H_i close to the Si(001)–Al₂O₃ boundary, 0.5 Å into the amorphous Al2O3 from interface 1, the upper (001) face of Si against Al2O3, bonded to 1 O at charge +1, bonded to 1 Al at charge -1 / HISS (remark: one site in one model; shallow levels aren't counted; its depth differs with its charge) / stable charge with the Fermi level at the VBM of Si 1 e / stable charge with the Fermi level at the CBM of Si -1 e
interstitial H near the interface of SiO2 on Si(001) (model 2), 0.1 Å into the Si from interface 1, bonded to 2 Si at charge +1, bonded to 1 Si at charge -1 / hybrid DFT (HSE06) (remark: one site in one model; shallow levels aren't counted; includes a wider rearrangement of the stack; its rebonding leaves an atom further out short of a bond; its depth differs with its charge) / stable charge with the Fermi level at the VBM of Si 1 e / stable charge with the Fermi level at the CBM of Si -1 e
a Si vacancy near the interface of HfO2/SiO2 on Si(001), 1.7 Å into the Si from interface 1, the upper (001) face of Si against SiO2, at a site bonded to 4 Si / HISS (remark: one site in one model; shallow levels aren't counted; a nearby site is lower; a lower state of another sort isn't counted; the defect moves or rebonds away from this site; includes a wider rearrangement of the stack) / stable charge with the Fermi level at the VBM of Si 2 e / stable charge with the Fermi level at the CBM of Si -1 e
interstitial H near the interface of ZrO2/SiO2 on Si(001), 0.7 Å into the amorphous SiO2 from interface 2, the first interface of SiO2 with ZrO2, bonded to 1 O at charge +1, bonded to 1 Zr at charge -1 / DFT (r2SCAN) (remark: one site in one model; shallow levels aren't counted; its depth differs with its charge) / stable charge with the Fermi level at the VBM of Si 1 e / stable charge with the Fermi level at the CBM of Si -1 e
V_O carrying 2 extra H atoms near the HfO₂/Si(001) heterointerface, 2.7 Å inside the amorphous HfO₂ layer from interface 1, the top (001) Si face / DFT (r2SCAN) (remark: one site in one model; shallow levels aren't counted) / stable charge with the Fermi level at the VBM of Si 2 e / stable charge with the Fermi level at the CBM of Si 0.00 e
single Si vacancy in the near-interface region of Si₄O₅N₂ on (001)-oriented Si, 5.1 Å deep on the Si side of interface 1, 4 Si bonds at the site / HISS (remark: one site in one model; shallow levels aren't counted; a nearby site is lower; a lower state of another sort isn't counted) / stable charge with the Fermi level at the VBM of Si 0.00 e / stable charge with the Fermi level at the CBM of Si -1 e